Calculated properties

compound & case & method & attractive force drawing SiH back to the surface after 105.82 fs [eV/Å] & attractive force drawing SiH back to the surface after 150.53 fs [eV/Å] & attractive force drawing SiH back to the surface after 213.66 fs [eV/Å] \\
\hline
4H-SiC(0001), with one H on each top Si atom & recoil ejection of SiH from the surface, kick 50° from the outward normal at a random open azimuth to the group SiH as a whole, which has 3 Si-C bonds to the surface and whose Si lies 1.49 Å below the highest atom, 0.98 nm² cell at 0 K, one trajectory after a recoil of 14.91 eV & r²SCAN molecular dynamics & 0.61 & 0.13 & -0.02 \\